Formula	Space group	System	Method	Remark	Result
ordered In0.5Ga0.5S0.5Se0.5	P3m1	(0001) plane strained biaxially by -3%	DFT (LDA)	-	hole effective mass m_h* harmonically averaged over directions 0.372 m_0
KScSn2O6	P4/mmm	-	DFT (r2SCAN)	-	hole effective mass m_h* harmonically averaged over directions 1.450 m_0
Sb2FeGaO6	R3	(0001) plane strained biaxially by -1%	DFT-PBE	doubtful: the k-points may have missed a band edge, or a crossing of bands	hole effective mass m_h* harmonically averaged over directions 1.984 m_0
ordered AgCl0.8Br0.2	C2/m	-	vdW-DF-cx	doubtful	hole effective mass m_h* harmonically averaged over directions 0.628 m_0
GaAl5P3As3	P3m1	(0001) plane strained biaxially by +1%	DFT (LDA)	-	hole effective mass m_h* harmonically averaged over directions 0.273 m_0; strain energy 2.343 meV per atom; mean in-plane stress σ_∥ (positive = tensile) 1.756 GPa
InGaAl2S5O	P1	(001) plane strained biaxially by +1.5%	DFT-PBEsol	doubtful	hole effective mass m_h* harmonically averaged over directions 1.025 m_0
ordered Ga0.5Al0.5As0.875Sb0.125	Pm	-	DFT-PBEsol	-	hole effective mass m_h* harmonically averaged over directions 0.132 m_0
ZnHfO3	Cm	-	DFT (LDA)	doubtful	hole effective mass m_h* harmonically averaged over directions 1.157 m_0
chalcopyrite LiInTe2	I-42d	-	PBE+D3(BJ)	-	hole effective mass m_h* harmonically averaged over directions 0.320 m_0
SrSnTi2O6	Fm-3m	-	DFT (r2SCAN)	doubtful	hole effective mass m_h* harmonically averaged over directions 0.742 m_0
CaB2PtO6	R-3	-	PW91	-	hole effective mass m_h* harmonically averaged over directions 2.323 m_0
ordered AgGa0.5Al0.5O2	C2/m	under an applied pressure of 5 GPa	mBJ	-	hole effective mass m_h* harmonically averaged over directions 1.284 m_0